Relaxed structures from a DFT study of the Pd vacancy on Si-terminated MnP-type PdSi(011)

They can include metastable forms and reference structures, such as a clean host or a free molecule. Learned potentials proposed many of the starting structures, and made any amorphous part.

A slab (Pd47Si56), relaxed in r2SCAN with the first 40 atoms held:
103
Lattice="11.1664 -7.0347 0 11.1664 7.0347 0 0 0 24" pbc="T T F"
Si 12.976 -5.885 6.5
Si 6.565 -2.368 6.5
Si 12.149 -2.368 6.5
Si 17.732 -2.368 6.5
Si 7.393 1.149 6.5
Si 12.976 1.149 6.5
Si 18.559 1.149 6.5
Si 12.149 4.667 6.5
Si 9.357 -4.267 7.569
Si 14.94 -4.267 7.569
Si 4.601 -0.75 7.569
Si 10.184 -0.75 7.569
Si 15.767 -0.75 7.569
Si 9.357 2.768 7.569
Si 14.94 2.768 7.569
Si 10.184 6.285 7.569
Pd 11.183 -5.674 8.361
Pd 8.358 -2.157 8.361
Pd 13.942 -2.157 8.361
Pd 5.6 1.361 8.361
Pd 11.183 1.361 8.361
Pd 16.766 1.361 8.361
Pd 8.358 4.878 8.361
Pd 13.942 4.878 8.361
Pd 5.567 -2.786 8.715
Pd 11.15 -2.786 8.715
Pd 16.733 -2.786 8.715
Pd 2.808 0.731 8.715
Pd 8.391 0.731 8.715
Pd 13.974 0.731 8.715
Pd 19.558 0.731 8.715
Pd 11.15 4.248 8.715
Si 7.393 -4.193 9.507
Si 12.976 -4.193 9.507
Si 6.566 -0.676 9.507
Si 12.149 -0.676 9.507
Si 17.732 -0.676 9.507
Si 7.393 2.841 9.507
Si 12.976 2.841 9.507
Si 12.149 6.359 9.507
Si 10.186 -6.227 10.557
Si 9.358 -2.694 10.578
Si 14.943 -2.686 10.579
Si 4.601 0.811 10.588
Si 10.188 0.829 10.592
Si 15.757 0.818 10.593
Si 9.374 4.349 10.59
Si 14.934 4.367 10.606
Pd 11.204 -4.102 11.297
Pd 19.497 -0.601 11.344
Pd 5.618 2.917 11.346
Pd 2.764 -0.58 11.42
Pd 8.357 -0.603 11.371
Pd 13.918 -0.604 11.396
Pd 11.206 2.931 11.396
Pd 16.782 2.909 11.362
Pd 8.415 -4.757 11.692
Pd 13.987 -4.734 11.652
Pd 5.558 -1.232 11.691
Pd 11.139 -1.226 11.723
Pd 16.706 -1.232 11.7
Pd 8.417 2.292 11.698
Pd 13.983 2.299 11.692
Pd 11.142 5.873 11.748
Si 12.963 -2.655 12.482
Si 7.384 -2.639 12.51
Si 6.585 0.879 12.457
Si 12.164 0.889 12.491
Si 17.736 0.879 12.478
Si 7.375 4.409 12.481
Si 12.987 4.451 12.51
Si 12.155 -6.153 12.648
Si 10.218 -4.833 13.469
Si 4.615 2.334 13.62
Si 15.764 2.269 13.629
Si 9.41 5.841 13.608
Si 9.356 -1.234 13.659
Si 14.95 -1.239 13.708
Si 10.137 2.28 13.672
Si 3.714 -1.234 13.807
Pd 11.2 4.327 14.13
Pd 2.817 0.9 14.19
Pd 11.178 -2.673 14.27
Pd 5.665 -2.636 14.271
Pd 16.819 -2.627 14.309
Pd 13.882 0.849 14.297
Pd 8.295 0.865 14.284
Pd 19.535 0.886 14.312
Pd 5.593 0.187 14.515
Pd 16.779 0.186 14.549
Pd 8.353 3.694 14.535
Pd 14.026 3.656 14.458
Pd 13.931 -3.349 14.55
Pd 11.152 0.187 14.551
Pd 8.378 -3.352 14.668
Si 12.096 -5.034 15.074
Si 12.162 2.378 15.229
Si 12.95 -1.275 15.289
Si 7.397 -1.226 15.319
Si 18.653 -1.201 15.302
Si 6.518 2.292 15.343
Si 17.573 2.32 15.42
Si 9.914 -4.819 15.908

A slab (Pd47Si56), relaxed in r2SCAN with the first 40 atoms held:
103
Lattice="11.1664 -7.0347 0 11.1664 7.0347 0 0 0 24" pbc="T T F"
Si 12.976 -5.885 6.5
Si 6.565 -2.368 6.5
Si 12.149 -2.368 6.5
Si 17.732 -2.368 6.5
Si 7.393 1.149 6.5
Si 12.976 1.149 6.5
Si 18.559 1.149 6.5
Si 12.149 4.667 6.5
Si 9.357 -4.267 7.569
Si 14.94 -4.267 7.569
Si 4.601 -0.75 7.569
Si 10.184 -0.75 7.569
Si 15.767 -0.75 7.569
Si 9.357 2.768 7.569
Si 14.94 2.768 7.569
Si 10.184 6.285 7.569
Pd 11.183 -5.674 8.361
Pd 8.358 -2.157 8.361
Pd 13.942 -2.157 8.361
Pd 5.6 1.361 8.361
Pd 11.183 1.361 8.361
Pd 16.766 1.361 8.361
Pd 8.358 4.878 8.361
Pd 13.942 4.878 8.361
Pd 5.567 -2.786 8.715
Pd 11.15 -2.786 8.715
Pd 16.733 -2.786 8.715
Pd 2.808 0.731 8.715
Pd 8.391 0.731 8.715
Pd 13.974 0.731 8.715
Pd 19.558 0.731 8.715
Pd 11.15 4.248 8.715
Si 7.393 -4.193 9.507
Si 12.976 -4.193 9.507
Si 6.566 -0.676 9.507
Si 12.149 -0.676 9.507
Si 17.732 -0.676 9.507
Si 7.393 2.841 9.507
Si 12.976 2.841 9.507
Si 12.149 6.359 9.507
Si 10.201 -6.194 10.6
Si 9.369 -2.695 10.581
Si 14.943 -2.694 10.582
Si 4.587 0.827 10.584
Si 10.183 0.843 10.577
Si 15.758 0.829 10.583
Si 9.378 4.375 10.589
Si 14.932 4.361 10.589
Pd 11.211 -4.091 11.363
Pd 2.749 -0.593 11.396
Pd 8.353 -0.596 11.362
Pd 13.925 -0.597 11.378
Pd 19.51 -0.584 11.373
Pd 5.619 2.921 11.37
Pd 11.204 2.947 11.37
Pd 16.768 2.928 11.38
Pd 8.405 -4.734 11.68
Pd 13.974 -4.746 11.688
Pd 5.551 -1.224 11.693
Pd 11.137 -1.203 11.677
Pd 16.716 -1.232 11.691
Pd 8.424 2.305 11.69
Pd 13.983 2.295 11.7
Pd 11.136 5.875 11.776
Si 7.379 -2.631 12.466
Si 12.964 -2.629 12.46
Si 6.604 0.888 12.455
Si 12.155 0.9 12.479
Si 17.721 0.891 12.451
Si 7.4 4.417 12.478
Si 12.96 4.416 12.464
Si 12.082 -6.08 12.65
Si 9.351 -1.236 13.649
Si 4.644 2.303 13.639
Si 3.815 -1.25 13.659
Si 14.948 -1.245 13.668
Si 10.178 2.304 13.663
Si 15.744 2.289 13.672
Si 9.43 5.879 13.682
Si 10.195 -4.878 13.787
Pd 11.206 -2.648 14.192
Pd 2.78 0.842 14.232
Pd 19.421 0.867 14.246
Pd 5.66 -2.65 14.281
Pd 16.832 -2.635 14.288
Pd 8.321 0.88 14.28
Pd 13.882 0.86 14.29
Pd 11.239 4.442 14.282
Pd 8.37 -3.368 14.506
Pd 13.947 -3.394 14.509
Pd 5.622 0.174 14.511
Pd 11.158 0.163 14.528
Pd 16.733 0.177 14.521
Pd 8.388 3.708 14.533
Pd 13.94 3.689 14.521
Si 12.884 5.912 15.127
Si 12.117 -4.958 15.157
Si 12.959 -1.302 15.258
Si 7.449 -1.246 15.348
Si 18.626 -1.198 15.306
Si 6.558 2.291 15.332
Si 12.101 2.281 15.322
Si 17.677 2.295 15.356

A slab (Pd47Si56), relaxed in r2SCAN with the first 40 atoms held:
103
Lattice="11.1664 -7.0347 0 11.1664 7.0347 0 0 0 24" pbc="T T F"
Si 12.976 -5.885 6.5
Si 6.565 -2.368 6.5
Si 12.149 -2.368 6.5
Si 17.732 -2.368 6.5
Si 7.393 1.149 6.5
Si 12.976 1.149 6.5
Si 18.559 1.149 6.5
Si 12.149 4.667 6.5
Si 9.357 -4.267 7.569
Si 14.94 -4.267 7.569
Si 4.601 -0.75 7.569
Si 10.184 -0.75 7.569
Si 15.767 -0.75 7.569
Si 9.357 2.768 7.569
Si 14.94 2.768 7.569
Si 10.184 6.285 7.569
Pd 11.183 -5.674 8.361
Pd 8.358 -2.157 8.361
Pd 13.942 -2.157 8.361
Pd 5.6 1.361 8.361
Pd 11.183 1.361 8.361
Pd 16.766 1.361 8.361
Pd 8.358 4.878 8.361
Pd 13.942 4.878 8.361
Pd 5.567 -2.786 8.715
Pd 11.15 -2.786 8.715
Pd 16.733 -2.786 8.715
Pd 2.808 0.731 8.715
Pd 8.391 0.731 8.715
Pd 13.974 0.731 8.715
Pd 19.558 0.731 8.715
Pd 11.15 4.248 8.715
Si 7.393 -4.193 9.507
Si 12.976 -4.193 9.507
Si 6.566 -0.676 9.507
Si 12.149 -0.676 9.507
Si 17.732 -0.676 9.507
Si 7.393 2.841 9.507
Si 12.976 2.841 9.507
Si 12.149 6.359 9.507
Si 10.203 -6.198 10.59
Si 9.37 -2.699 10.586
Si 14.942 -2.681 10.576
Si 4.577 0.811 10.585
Si 10.192 0.842 10.589
Si 15.759 0.837 10.598
Si 9.38 4.339 10.563
Si 14.921 4.37 10.619
Pd 19.493 -0.591 11.292
Pd 5.605 2.91 11.337
Pd 11.2 -4.107 11.368
Pd 2.748 -0.587 11.418
Pd 8.364 -0.591 11.368
Pd 13.922 -0.59 11.37
Pd 11.21 2.931 11.389
Pd 16.774 2.923 11.391
Pd 8.408 -4.741 11.706
Pd 13.971 -4.717 11.66
Pd 5.556 -1.225 11.688
Pd 11.145 -1.211 11.698
Pd 16.699 -1.232 11.709
Pd 8.42 2.311 11.693
Pd 13.98 2.315 11.709
Pd 11.136 5.851 11.739
Si 6.595 0.883 12.442
Si 7.388 -2.618 12.467
Si 12.971 -2.628 12.473
Si 12.182 0.895 12.495
Si 17.738 0.874 12.481
Si 7.343 4.401 12.489
Si 12.944 4.451 12.577
Si 12.106 -6.129 12.657
Si 9.351 5.818 13.442
Si 4.66 2.361 13.633
Si 10.208 -4.809 13.693
Si 9.392 -1.214 13.653
Si 14.977 -1.212 13.678
Si 10.176 2.325 13.67
Si 15.774 2.277 13.685
Si 3.754 -1.239 13.764
Pd 2.869 0.907 14.131
Pd 11.231 -2.639 14.245
Pd 5.692 -2.625 14.264
Pd 8.328 0.887 14.256
Pd 13.902 0.865 14.336
Pd 19.514 0.872 14.272
Pd 11.142 4.433 14.297
Pd 16.827 -2.612 14.382
Pd 8.406 -3.338 14.506
Pd 13.962 -3.337 14.524
Pd 5.627 0.198 14.502
Pd 8.35 3.706 14.527
Pd 14.037 3.678 14.496
Pd 11.18 0.206 14.558
Pd 16.781 0.187 14.585
Si 12.16 -5.052 15.056
Si 12.165 2.408 15.232
Si 12.985 -1.262 15.282
Si 7.452 -1.214 15.325
Si 6.561 2.299 15.345
Si 17.737 2.304 15.301
Si 18.612 -1.197 15.463
Si 20.953 -0.859 15.782

A slab (Pd47Si56), relaxed in r2SCAN with the first 40 atoms held:
103
Lattice="11.1664 -7.0347 0 11.1664 7.0347 0 0 0 24" pbc="T T F"
Si 12.976 -5.885 6.5
Si 6.565 -2.368 6.5
Si 12.149 -2.368 6.5
Si 17.732 -2.368 6.5
Si 7.393 1.149 6.5
Si 12.976 1.149 6.5
Si 18.559 1.149 6.5
Si 12.149 4.667 6.5
Si 9.357 -4.267 7.569
Si 14.94 -4.267 7.569
Si 4.601 -0.75 7.569
Si 10.184 -0.75 7.569
Si 15.767 -0.75 7.569
Si 9.357 2.768 7.569
Si 14.94 2.768 7.569
Si 10.184 6.285 7.569
Pd 11.183 -5.674 8.361
Pd 8.358 -2.157 8.361
Pd 13.942 -2.157 8.361
Pd 5.6 1.361 8.361
Pd 11.183 1.361 8.361
Pd 16.766 1.361 8.361
Pd 8.358 4.878 8.361
Pd 13.942 4.878 8.361
Pd 5.567 -2.786 8.715
Pd 11.15 -2.786 8.715
Pd 16.733 -2.786 8.715
Pd 2.808 0.731 8.715
Pd 8.391 0.731 8.715
Pd 13.974 0.731 8.715
Pd 19.558 0.731 8.715
Pd 11.15 4.248 8.715
Si 7.393 -4.193 9.507
Si 12.976 -4.193 9.507
Si 6.566 -0.676 9.507
Si 12.149 -0.676 9.507
Si 17.732 -0.676 9.507
Si 7.393 2.841 9.507
Si 12.976 2.841 9.507
Si 12.149 6.359 9.507
Si 10.191 -6.217 10.585
Si 9.374 -2.678 10.591
Si 14.934 -2.678 10.592
Si 4.605 0.85 10.585
Si 10.181 0.835 10.582
Si 15.77 0.842 10.595
Si 9.355 4.35 10.566
Si 14.983 4.354 10.562
Pd 2.764 -0.581 11.344
Pd 19.502 -0.592 11.335
Pd 11.199 -4.119 11.383
Pd 8.352 -0.577 11.386
Pd 13.922 -0.587 11.397
Pd 5.605 2.939 11.393
Pd 11.181 2.93 11.363
Pd 16.804 2.936 11.399
Pd 8.419 -4.737 11.705
Pd 13.991 -4.734 11.718
Pd 5.567 -1.192 11.705
Pd 11.134 -1.192 11.713
Pd 16.712 -1.207 11.7
Pd 8.416 2.335 11.696
Pd 14.002 2.297 11.697
Pd 11.113 5.784 11.771
Si 13.027 4.407 12.303
Si 12.185 -6.15 12.52
Si 7.399 -2.612 12.486
Si 12.952 -2.625 12.478
Si 6.597 0.918 12.479
Si 17.759 0.897 12.499
Si 12.152 0.953 12.524
Si 7.365 4.415 12.476
Si 20.443 -1.172 13.619
Si 10.192 -4.763 13.689
Si 3.789 -1.16 13.656
Si 9.36 -1.198 13.686
Si 14.965 -1.202 13.673
Si 4.571 2.32 13.694
Si 15.753 2.325 13.696
Si 10.281 2.408 13.777
Pd 13.905 0.865 14.2
Si 11.372 4.546 14.226
Pd 5.669 -2.598 14.258
Pd 11.228 -2.63 14.3
Pd 16.794 -2.619 14.294
Pd 2.722 0.897 14.344
Pd 8.325 0.943 14.274
Pd 19.489 0.905 14.342
Pd 13.9 3.808 14.381
Pd 11.177 -6.984 14.541
Pd 8.39 -3.328 14.545
Pd 5.607 0.212 14.53
Pd 11.1 0.229 14.479
Pd 8.359 3.732 14.518
Pd 13.932 -3.301 14.562
Pd 16.769 0.19 14.554
Si 12.942 -1.114 15.217
Si 12.105 -4.789 15.32
Si 7.444 -1.184 15.329
Si 6.542 2.324 15.344
Si 17.69 2.332 15.323
Si 18.572 -1.22 15.405
Si 1.997 -1.232 15.592

A slab (Pd47Si56), relaxed in r2SCAN with the first 40 atoms held:
103
Lattice="11.1664 -7.0347 0 11.1664 7.0347 0 0 0 24" pbc="T T F"
Si 12.976 -5.885 6.5
Si 6.565 -2.368 6.5
Si 12.149 -2.368 6.5
Si 17.732 -2.368 6.5
Si 7.393 1.149 6.5
Si 12.976 1.149 6.5
Si 18.559 1.149 6.5
Si 12.149 4.667 6.5
Si 9.357 -4.267 7.569
Si 14.94 -4.267 7.569
Si 4.601 -0.75 7.569
Si 10.184 -0.75 7.569
Si 15.767 -0.75 7.569
Si 9.357 2.768 7.569
Si 14.94 2.768 7.569
Si 10.184 6.285 7.569
Pd 11.183 -5.674 8.361
Pd 8.358 -2.157 8.361
Pd 13.942 -2.157 8.361
Pd 5.6 1.361 8.361
Pd 11.183 1.361 8.361
Pd 16.766 1.361 8.361
Pd 8.358 4.878 8.361
Pd 13.942 4.878 8.361
Pd 5.567 -2.786 8.715
Pd 11.15 -2.786 8.715
Pd 16.733 -2.786 8.715
Pd 2.808 0.731 8.715
Pd 8.391 0.731 8.715
Pd 13.974 0.731 8.715
Pd 19.558 0.731 8.715
Pd 11.15 4.248 8.715
Si 7.393 -4.193 9.507
Si 12.976 -4.193 9.507
Si 6.566 -0.676 9.507
Si 12.149 -0.676 9.507
Si 17.732 -0.676 9.507
Si 7.393 2.841 9.507
Si 12.976 2.841 9.507
Si 12.149 6.359 9.507
Si 10.199 -6.226 10.596
Si 9.37 -2.687 10.591
Si 14.939 -2.67 10.583
Si 4.597 0.84 10.591
Si 10.179 0.83 10.578
Si 15.776 0.841 10.584
Si 9.374 4.361 10.573
Si 14.96 4.364 10.586
Pd 11.194 2.918 11.339
Pd 11.193 -4.126 11.401
Pd 2.755 -0.573 11.381
Pd 8.356 -0.579 11.376
Pd 13.924 -0.584 11.378
Pd 19.509 -0.598 11.377
Pd 5.601 2.938 11.38
Pd 16.797 2.938 11.392
Pd 8.415 -4.734 11.707
Pd 13.979 -4.714 11.68
Pd 5.559 -1.203 11.691
Pd 11.132 -1.208 11.723
Pd 16.712 -1.197 11.703
Pd 8.411 2.329 11.688
Pd 14.005 2.282 11.658
Pd 11.129 5.784 11.773
Si 13.03 4.399 12.404
Si 12.181 -6.152 12.53
Si 7.392 -2.605 12.481
Si 12.954 -2.616 12.484
Si 6.598 0.903 12.467
Si 12.167 0.921 12.484
Si 17.749 0.903 12.499
Si 7.346 4.412 12.463
Si 10.183 -4.745 13.693
Si 3.748 -1.176 13.722
Si 9.385 -1.174 13.681
Si 14.926 -1.153 13.677
Si 15.737 2.338 13.677
Si 4.586 2.351 13.67
Si 10.229 2.479 13.731
Si 9.316 5.822 13.69
Pd 2.773 0.945 14.229
Pd 5.66 -2.594 14.26
Pd 11.229 -2.611 14.328
Pd 16.766 -2.589 14.297
Pd 8.328 0.94 14.276
Pd 13.862 0.947 14.317
Pd 19.469 0.911 14.316
Si 11.5 4.585 14.408
Pd 11.151 -6.967 14.522
Pd 8.386 -3.308 14.539
Pd 5.606 0.211 14.515
Pd 11.148 0.294 14.547
Pd 8.305 3.728 14.498
Pd 13.948 3.775 14.482
Pd 13.938 -3.266 14.558
Pd 16.741 0.218 14.56
Si 12.165 -4.843 15.25
Si 7.441 -1.174 15.321
Si 12.97 -1.146 15.318
Si 6.498 2.323 15.346
Si 17.696 2.343 15.315
Si 18.556 -1.209 15.393
Si 12.122 2.418 15.459

A slab (Pd47Si56), relaxed in r2SCAN with the first 40 atoms held:
103
Lattice="11.1664 -7.0347 0 11.1664 7.0347 0 0 0 24" pbc="T T F"
Si 12.976 -5.885 6.5
Si 6.565 -2.368 6.5
Si 12.149 -2.368 6.5
Si 17.732 -2.368 6.5
Si 7.393 1.149 6.5
Si 12.976 1.149 6.5
Si 18.559 1.149 6.5
Si 12.149 4.667 6.5
Si 9.357 -4.267 7.569
Si 14.94 -4.267 7.569
Si 4.601 -0.75 7.569
Si 10.184 -0.75 7.569
Si 15.767 -0.75 7.569
Si 9.357 2.768 7.569
Si 14.94 2.768 7.569
Si 10.184 6.285 7.569
Pd 11.183 -5.674 8.361
Pd 8.358 -2.157 8.361
Pd 13.942 -2.157 8.361
Pd 5.6 1.361 8.361
Pd 11.183 1.361 8.361
Pd 16.766 1.361 8.361
Pd 8.358 4.878 8.361
Pd 13.942 4.878 8.361
Pd 5.567 -2.786 8.715
Pd 11.15 -2.786 8.715
Pd 16.733 -2.786 8.715
Pd 2.808 0.731 8.715
Pd 8.391 0.731 8.715
Pd 13.974 0.731 8.715
Pd 19.558 0.731 8.715
Pd 11.15 4.248 8.715
Si 7.393 -4.193 9.507
Si 12.976 -4.193 9.507
Si 6.566 -0.676 9.507
Si 12.149 -0.676 9.507
Si 17.732 -0.676 9.507
Si 7.393 2.841 9.507
Si 12.976 2.841 9.507
Si 12.149 6.359 9.507
Si 10.193 -6.218 10.583
Si 9.369 -2.692 10.59
Si 14.937 -2.679 10.579
Si 4.59 0.825 10.578
Si 15.756 0.838 10.59
Si 10.201 0.854 10.61
Si 9.385 4.345 10.583
Si 14.932 4.357 10.603
Pd 19.489 -0.588 11.349
Pd 11.196 -4.138 11.396
Pd 2.762 -0.582 11.363
Pd 8.363 -0.582 11.371
Pd 13.912 -0.588 11.36
Pd 5.602 2.92 11.351
Pd 16.786 2.927 11.371
Pd 11.209 2.948 11.455
Pd 8.415 -4.731 11.706
Pd 13.985 -4.719 11.68
Pd 5.553 -1.21 11.688
Pd 11.135 -1.234 11.705
Pd 16.692 -1.22 11.704
Pd 8.407 2.323 11.688
Pd 13.989 2.305 11.684
Pd 11.146 5.802 11.75
Si 6.59 0.891 12.448
Si 12.191 -6.166 12.533
Si 7.39 -2.608 12.475
Si 12.956 -2.631 12.488
Si 12.161 0.892 12.483
Si 17.736 0.887 12.481
Si 7.329 4.402 12.489
Si 12.967 4.45 12.533
Si 9.412 5.756 13.487
Si 14.943 -1.18 13.647
Si 10.174 -4.733 13.666
Si 9.386 -1.198 13.675
Si 15.788 2.312 13.654
Si 4.612 2.368 13.655
Si 10.186 2.437 13.75
Si 3.726 -1.169 13.752
Pd 19.465 0.882 14.233
Pd 2.792 0.967 14.235
Pd 11.241 -2.655 14.327
Pd 5.687 -2.589 14.264
Pd 8.329 0.935 14.262
Pd 13.882 0.918 14.296
Pd 16.801 -2.588 14.369
Pd 14.073 3.742 14.447
Pd 8.387 -3.315 14.535
Pd 5.609 0.226 14.508
Pd 11.163 0.177 14.525
Pd 8.366 3.763 14.543
Pd 11.093 -6.83 14.575
Pd 13.966 -3.264 14.561
Pd 16.716 0.223 14.572
Si 12.147 2.543 14.972
Si 12.205 -4.805 15.255
Si 7.433 -1.17 15.315
Si 12.995 -1.156 15.32
Si 6.544 2.335 15.325
Si 17.714 2.33 15.315
Si 18.476 -1.143 15.452
Si 9.582 5.843 15.914

A slab (Pd47Si56), relaxed in r2SCAN with the first 40 atoms held:
103
Lattice="11.1664 -7.0347 0 11.1664 7.0347 0 0 0 24" pbc="T T F"
Si 12.976 -5.885 6.5
Si 6.565 -2.368 6.5
Si 12.149 -2.368 6.5
Si 17.732 -2.368 6.5
Si 7.393 1.149 6.5
Si 12.976 1.149 6.5
Si 18.559 1.149 6.5
Si 12.149 4.667 6.5
Si 9.357 -4.267 7.569
Si 14.94 -4.267 7.569
Si 4.601 -0.75 7.569
Si 10.184 -0.75 7.569
Si 15.767 -0.75 7.569
Si 9.357 2.768 7.569
Si 14.94 2.768 7.569
Si 10.184 6.285 7.569
Pd 11.183 -5.674 8.361
Pd 8.358 -2.157 8.361
Pd 13.942 -2.157 8.361
Pd 5.6 1.361 8.361
Pd 11.183 1.361 8.361
Pd 16.766 1.361 8.361
Pd 8.358 4.878 8.361
Pd 13.942 4.878 8.361
Pd 5.567 -2.786 8.715
Pd 11.15 -2.786 8.715
Pd 16.733 -2.786 8.715
Pd 2.808 0.731 8.715
Pd 8.391 0.731 8.715
Pd 13.974 0.731 8.715
Pd 19.558 0.731 8.715
Pd 11.15 4.248 8.715
Si 7.393 -4.193 9.507
Si 12.976 -4.193 9.507
Si 6.566 -0.676 9.507
Si 12.149 -0.676 9.507
Si 17.732 -0.676 9.507
Si 7.393 2.841 9.507
Si 12.976 2.841 9.507
Si 12.149 6.359 9.507
Si 10.199 -6.208 10.588
Si 9.371 -2.675 10.599
Si 14.927 -2.683 10.584
Si 4.592 0.827 10.59
Si 15.744 0.82 10.563
Si 10.198 0.853 10.604
Si 9.388 4.331 10.578
Si 14.942 4.352 10.589
Pd 19.505 -0.604 11.279
Pd 16.801 2.916 11.283
Pd 11.194 -4.115 11.404
Pd 2.75 -0.602 11.359
Pd 8.357 -0.576 11.387
Pd 13.913 -0.588 11.382
Pd 5.595 2.93 11.376
Pd 11.225 2.938 11.408
Pd 8.422 -4.737 11.71
Pd 13.98 -4.729 11.695
Pd 5.553 -1.222 11.712
Pd 11.141 -1.193 11.721
Pd 16.693 -1.201 11.691
Pd 8.421 2.331 11.711
Pd 14.003 2.31 11.713
Pd 11.139 5.795 11.748
Si 12.181 -6.153 12.526
Si 7.382 -2.625 12.487
Si 12.95 -2.622 12.491
Si 6.592 0.908 12.471
Si 17.79 0.877 12.481
Si 7.342 4.414 12.46
Si 12.197 0.937 12.56
Si 12.999 4.402 12.559
Si 20.378 -1.11 13.532
Si 15.849 2.29 13.483
Si 10.155 -4.73 13.7
Si 3.82 -1.152 13.677
Si 9.364 -1.207 13.69
Si 14.957 -1.156 13.665
Si 4.595 2.35 13.682
Si 10.234 2.354 13.706
Pd 5.628 -2.632 14.33
Pd 11.232 -2.639 14.336
Pd 16.794 -2.583 14.285
Pd 2.777 0.95 14.264
Pd 8.306 0.939 14.268
Pd 13.972 0.975 14.299
Pd 19.449 0.933 14.382
Pd 11.083 -6.897 14.498
Pd 5.618 0.22 14.54
Pd 11.102 0.219 14.484
Pd 8.33 3.769 14.547
Pd 8.354 -3.317 14.562
Pd 13.951 -3.25 14.565
Pd 16.766 0.237 14.553
Si 10.812 4.501 14.586
Pd 13.056 5.136 14.823
Si 12.169 -4.834 15.245
Si 12.965 -1.064 15.22
Si 14.487 3.325 15.165
Si 7.443 -1.183 15.341
Si 18.566 -1.18 15.389
Si 6.533 2.339 15.361
Si 17.655 2.348 15.429

A slab (Pd47Si56), relaxed in r2SCAN with the first 40 atoms held:
103
Lattice="11.1664 -7.0347 0 11.1664 7.0347 0 0 0 24" pbc="T T F"
Si 12.976 -5.885 6.5
Si 6.565 -2.368 6.5
Si 12.149 -2.368 6.5
Si 17.732 -2.368 6.5
Si 7.393 1.149 6.5
Si 12.976 1.149 6.5
Si 18.559 1.149 6.5
Si 12.149 4.667 6.5
Si 9.357 -4.267 7.569
Si 14.94 -4.267 7.569
Si 4.601 -0.75 7.569
Si 10.184 -0.75 7.569
Si 15.767 -0.75 7.569
Si 9.357 2.768 7.569
Si 14.94 2.768 7.569
Si 10.184 6.285 7.569
Pd 11.183 -5.674 8.361
Pd 8.358 -2.157 8.361
Pd 13.942 -2.157 8.361
Pd 5.6 1.361 8.361
Pd 11.183 1.361 8.361
Pd 16.766 1.361 8.361
Pd 8.358 4.878 8.361
Pd 13.942 4.878 8.361
Pd 5.567 -2.786 8.715
Pd 11.15 -2.786 8.715
Pd 16.733 -2.786 8.715
Pd 2.808 0.731 8.715
Pd 8.391 0.731 8.715
Pd 13.974 0.731 8.715
Pd 19.558 0.731 8.715
Pd 11.15 4.248 8.715
Si 7.393 -4.193 9.507
Si 12.976 -4.193 9.507
Si 6.566 -0.676 9.507
Si 12.149 -0.676 9.507
Si 17.732 -0.676 9.507
Si 7.393 2.841 9.507
Si 12.976 2.841 9.507
Si 12.149 6.359 9.507
Si 10.186 -6.211 10.575
Si 9.368 -2.696 10.584
Si 14.937 -2.695 10.583
Si 4.59 0.83 10.589
Si 10.196 0.849 10.598
Si 15.76 0.842 10.594
Si 9.386 4.34 10.594
Si 14.924 4.345 10.613
Pd 19.481 -0.597 11.309
Pd 11.194 -4.136 11.384
Pd 2.755 -0.595 11.358
Pd 8.368 -0.58 11.377
Pd 13.92 -0.6 11.375
Pd 5.604 2.922 11.376
Pd 11.214 2.934 11.423
Pd 16.796 2.94 11.364
Pd 8.414 -4.749 11.701
Pd 13.978 -4.741 11.699
Pd 5.56 -1.213 11.67
Pd 11.136 -1.244 11.696
Pd 16.693 -1.215 11.702
Pd 8.421 2.33 11.708
Pd 13.995 2.3 11.716
Pd 11.13 5.815 11.694
Si 7.412 -2.612 12.45
Si 12.165 -6.167 12.538
Si 12.952 -2.644 12.492
Si 6.603 0.892 12.46
Si 12.156 0.875 12.461
Si 17.722 0.903 12.477
Si 7.347 4.409 12.486
Si 12.973 4.423 12.535
Si 9.302 5.849 13.528
Si 10.174 -4.771 13.684
Si 3.789 -1.268 13.705
Si 9.39 -1.208 13.683
Si 14.929 -1.199 13.683
Si 4.585 2.3 13.67
Si 15.686 2.354 13.668
Si 10.254 2.4 13.756
Pd 5.691 -2.628 14.197
Pd 2.775 0.864 14.246
Pd 11.23 -2.665 14.332
Pd 16.805 -2.626 14.303
Pd 8.336 0.926 14.277
Pd 13.839 0.944 14.285
Pd 19.44 0.888 14.316
Pd 11.062 -6.956 14.53
Pd 8.387 -3.333 14.517
Pd 5.622 0.18 14.507
Pd 11.136 0.201 14.509
Pd 16.716 0.21 14.537
Pd 13.947 -3.332 14.556
Pd 8.388 3.749 14.587
Pd 12.942 5.078 14.799
Si 12.386 2.791 14.87
Si 12.165 -4.897 15.241
Si 7.455 -1.201 15.329
Si 12.972 -1.178 15.266
Si 18.55 -1.181 15.329
Si 6.527 2.294 15.332
Si 17.647 2.356 15.285
Si 10.593 4.594 15.328
